First-principles data

We ran ωB97M-V//ωB97X-D3(BJ) on the gas-phase protolysis AlH(CH3)2 + CH3CH2OH → Al(CH3CH2O)(CH3)2 + H2 and found that its heat of reaction ΔH at 298 K is -132.7 kJ mol⁻¹, its Δ_rG(100 °C, 1 bar) is -116.9 kJ mol⁻¹, its Δ_rG(200 °C, 1 bar) is -112.3 kJ mol⁻¹, its Δ_rG(300 °C, 1 bar) is -107.9 kJ mol⁻¹ and its Δ_rG(400 °C, 1 bar) is -103.6 kJ mol⁻¹.